Computed values

1. carborundum in P6$_{3}$mc, #186, Cr_Si at the Si core of the basal-plane 30° Shockley partial dislocation, 4H polytype, Burgers vector 1/3⟨1-100⟩, line along ⟨11-20⟩, glide plane (0001), core structure: glide set, with its core atoms paired along the line, one defect per 12.3 Å of line: DFT-r2SCAN (remark: this method missed its lab check in Si) segregation energy to the dislocation with E$_{F}$ at VBM + 0.44 eV, sign chosen so that positive means attraction 0.48 eV, segregation energy to the dislocation with E$_{F}$ at VBM + 2.44 eV, sign chosen so that positive means attraction 0.91 eV
2. indium(III) phosphide in F$\bar{4}$3m, #216, Cu_i at the P core of the perfect 60° dislocation, Burgers vector 1/2⟨110⟩, line along ⟨110⟩, glide plane (111), core structure: glide set, with a 5/7 ring and a single period, one defect per 16.7 Å of line: HSE06 on r2SCAN geometries (remark: the same calculation in r2SCAN missed its lab check in Si; includes the potential of a charged line, which depends on the cell) segregation energy to the dislocation with E$_{F}$ at VBM + 0.81 eV, sign chosen so that positive means attraction 1.40 eV, segregation energy to the dislocation with E$_{F}$ at VBM + 1.2 eV, sign chosen so that positive means attraction 1.40 eV
3. elemental silicon in Fd$\bar{3}$m, #227, Ar interstitial at the Lomer dislocation, Burgers vector 1/2⟨110⟩, line along ⟨110⟩, glide plane (001), core structure: 5/7 ring, one defect per 15.4 Å of line: dielectric-dependent r2SCAN hybrid on r2SCAN geometries (remark: the same calculation in r2SCAN missed its lab check; the crystal between the cell's cores is strongly sheared) binding energy to the dislocation in charge state 0 (positive = attractive) 3.93 eV